First-principles data

the third transition state in the aqueous cleavage of the In-O bond of In(OH)2(H2O)-OIn(OH)2(H2O) (a cluster model of In2O3) by H3PO4, 3 further explicit waters, etchant at 1 mol/L, a path on which the metal first binds the new group; at this point: In-O breaks
functional: B3LYP-D4/C-PCM
In(central)–O(leaving) bond length: 3.042 Å
magnitude of the unstable-mode frequency: 80 cm⁻¹

TS1 for In-O bond breaking between InF2(H2O) and OIn(OH)2(H2O) in an In2O3 cluster model, by aqueous H2O2 with its O-O bond kept, 3 further explicit waters, etchant at 1 mol/L, a path on which the metal first binds the new group; at this point: In-O forms
functional: B3LYP-D4/C-PCM
In(central)–O(leaving) bond length: 2.153 Å
magnitude of the unstable-mode frequency: 78 cm⁻¹
interatomic distance r(In-O) for the developing bond: 3.061 Å
angle between the forming bond and the leaving-group bond: 88 °